Computed values

TiSi2 [Fddd], Mn on Ti's site
functional: PBEsol on r2SCAN geometries
remark: not checked against measurements
defect formation energy of dissolved Mn, chemical potentials fixed by bulk Mn and bulk Ti: 1.03 eV

short-circuited WN(0001)/ZrO2(111)/WN(0001) capacitor with a polar Pca2_1 film and N-terminated electrodes, 6 cation planes thick, NiAs-type WN strained to fit the film, abrupt single-domain model, polarization counted from cubic fluorite, at the interface that the polarization points toward
functional: r2SCAN+rVV10
remark: not checked against measurements; an electrode reconstructed; the film reconstructed here
number of contacts from film Zr to electrode W, normalized by interface area: 15.3 per nm²
smallest interatomic separation between film-side Zr and electrode-side W: 3.52 Å
mean contact distance between the film's zirconium and the electrode's tungsten atoms: 3.76 Å

a single Ru adatom on W(110) with Ti in a quarter of its top layer
functional: r2SCAN+rVV10
remark: the added element's arrangement is assumed
minimum adatom–W distance in the ground-state adsorption geometry: 2.40 Å
adsorption height at the most stable site, measured from the clean surface's topmost atom: 1.69 Å
QTAIM (Bader) charge at the minimum-energy site: -0.76 e
absolute value of the Hirshfeld-projected spin moment on the adatom, most stable site: 0.00 Bohr magnetons

monoclinic gallium oxide, gallium-site sodium, charge -1, spin 1/2, on the Ga site with 6 O at a mean 2.00 Å, about C1 symmetry, nucleus: Na with 6 O at 2.11 to 2.28 Å, part of the defect, 2.28 Å from the atom with the most spin
functional: HSE06
remark: the isotropic part lacks core polarization
a_iso(²³Na): -3.29 MHz
anisotropic HFCC b for Na-23 (A_parallel = a + 2b): 2.81 MHz

breaking of the Si–N linkage by the HF2⁻ ion in water for hydrogen-rich nitride or polysilazane modeled as the SiH2(NH2)-NHSiH3 cluster, 3 further explicit waters, etchant at 1 mol/L, associative path
functional: LC-ωPBE-D3(BJ)/SMD//B3LYP-D4
remark: this method missed its lab check; probably overstates the barrier, as another protonated group would leave first; ωB97M-V's Si-N barriers are far below those from measured etch rates
free energy of activation ΔG_act (25 °C, max. rise from reactants or any prior minimum): 46.3 kJ mol⁻¹
log10 of the pseudo-first-order Eyring rate constant per bond in s⁻¹ at 25 °C and 1 mol/L etchant: 4.7

gas-phase reaction PH2Ph → PH + C6H6
functional: ωB97M-V//PBE0-D3(BJ)
remark: not checked against measurements; spin-contaminated; a structure keeps a stray imaginary mode; the products need a change of spin
one-step activation enthalpy at 298 K: 254.8 kJ mol⁻¹
GTS − G_reactants at 298 K and 1 bar, single step: 256 kJ mol⁻¹
GTS − G_reactants at 500 K and 1 bar, single step: 257 kJ mol⁻¹
GTS − G_reactants at 700 K and 1 bar, single step: 257 kJ mol⁻¹

gas-phase reaction Mo(NtBu)2(Me-amd)2 → Mo(NtBu)2(Me-amd) + Me-amd, Me-amd: N,N'-dimethylacetamidinato
functional: PBE0-D3(BJ)
shortest Mo–N bond distance to the departing ligand in the reactant: 2.089 Å
max. Mo-N bond length, leaving ligand in reactant: 2.424 Å
summed Wiberg-Mayer bond order to the departing ligand: 0.78
Bader charge of the leaving ligand in the reactant: -0.56 e
vertical bond dissociation energy, electronic energy only: 378 kJ mol⁻¹

gas-phase oxidative addition Rh(EtCp) + HCl → RhH(EtCp)Cl
functional: CCSD(T)//ωB97X-D3(BJ)
remark: the same calculation in ωB97M-V missed its lab check on transition metals' reaction enthalpies
ΔH of reaction at 298 K: -223.9 kJ mol⁻¹

amorphous InGaZnO4, O atom (bonded to 2 In, 1 Ga and 1 Zn at 1.85 to 2.19 Å), defect-free, quenched sample 2
functional: r2SCAN
remark: such values missed their lab check; a learned potential made the glass
¹⁷O C_Q: -2.27 MHz
asymmetry parameter η of the electric field gradient tensor: 0.14

AlCl3 adsorbed on OH-terminated 4H-SiC(0001), with one OH on each top Si atom, coverage 1.02 per nm², intact
functional: HSE06-D3//r2SCAN+rVV10
remark: not checked against measurements; an idealized termination
adsorption energy referenced to half a gas-phase Al2Cl6 molecule: -1.13 eV

Si0.5Ge0.5(100) (2×1) reconstruction with one Cl on each atom of the dimers, etch step (*Ge)(*GeCl)(*Si)SiCl + Cl2(g) → (*GeCl)(*Si)SiCl2 + *GeCl (Cl2 breaking the Si-Ge back bond), 1.22 nm² cell
functional: r2SCAN+rVV10
remark: one random arrangement of the alloy
Si-Cl distance of the newly formed bond in the product: 2.08 Å
Ge-Cl distance of the newly formed bond in the product: 2.25 Å

MoO(CH2CHCH2)* dissociation to Mo(CH2CHCH2)* + O* at the (321) surface of molybdenum
functional: r2SCAN+rVV10//rev-vdW-DF2
remark: the same calculation in rev-vdW-DF2 missed its lab check
activation energy from the adsorbed reactant: 0.53 eV